Computed values

compound & space group & system & theory & remark & result \\
\hline
monoclinic Ag2 O6 Sn1 Te1 & C2/m & - & r2SCAN shifted to the HSE06 gap & - & refractive index at long wavelengths 2.28; electronic permittivity 5.18; refractive index at 589 nm 2.58; birefringence at long wavelengths 0.121; birefringence at 589 nm 0.274; onset of direct absorption at 1 per μm 1.81 eV \\
rhombohedral Co3 La1 & R-3m & - & r2SCAN & - & bulk modulus 90 GPa \\
CoVSe3 & Ama2 & - & r2SCAN+rVV10 & - & calculated band gap 0.18 eV \\
tetragonal Ca2 Cu1 Ni3 P4 & P-4m2 & - & r2SCAN & metallic, and in good metals electrons carry most of the heat & bulk over shear modulus 2.02; longitudinal sound speed 6.29 km/s; transverse sound speed 3.44 km/s; mean sound speed 3.83 km/s; Debye temperature 467 K; minimum lattice thermal conductivity 1.2 W/(m K) \\
cubic In1 Nb6 Ta1 & Pm-3 & - & r2SCAN & - & energy of formation -0.06 eV/atom \\
monoclinic Cr1 Fe1 O8 V2 & C2/m & - & r2SCAN+U & - & distance to the next valence band of its spin 0.19 eV \\
orthorhombic Ru1 Zn5 & Cmmm & - & r2SCAN & - & nearest neighbours (Ru–Zn) 2.64 Å; nearest neighbours (Zn–Zn) 2.64 Å \\
orthorhombic Fe1 Ru1 Sc1 & Imma & - & r2SCAN & - & plasma frequency 3.81 eV; rms Fermi velocity 3.71 ×10⁵ m/s; resistivity times mean free path 14.0 ×10⁻¹⁶ Ω m²; lowest plasma frequency 3.30 eV; highest plasma frequency 4.60 eV; resistivity times mean free path along best axis 10.9 ×10⁻¹⁶ Ω m² \\
orthorhombic Au5 Mg6 Ni1 & Cmmm & - & r2SCAN & - & states at Fermi level with spin-orbit coupling 0.32 per eV per atom \\
SrRuIn4 & Cmcm & - & r2SCAN & - & permittivity at 633 nm (ε1) -6.2; permittivity at 633 nm (ε2) 19 \\
orthorhombic Ir1 Rh5 Ti2 & Pbam & 193Ir Mössbauer spectrum & r2SCAN & - & isomer shift against Ir metal (Ir) 1.17 mm/s \\
rhombohedral Au4 Ca1 Sr1 Zn2 & R-3m & - & r2SCAN & - & plasma frequency 5.97 eV; rms Fermi velocity 9.10 ×10⁵ m/s; resistivity times mean free path 13.7 ×10⁻¹⁶ Ω m²; lowest plasma frequency 3.41 eV; highest plasma frequency 6.90 eV; resistivity times mean free path along best axis 10.6 ×10⁻¹⁶ Ω m² \\